Simulation summary

According to r²SCAN+rVV10, TeS (space group P1) has an energy separation between the two highest valence bands of 0.47 eV.

At the r2SCAN meta-GGA level, RhNi$_2$Ge (space group P4/mmm) shows a d$_{NN}$(Ni–Ni) of 2.55 angstrom and a minimum rhodium–germanium bond distance d$_{min}$ of 2.55 angstrom.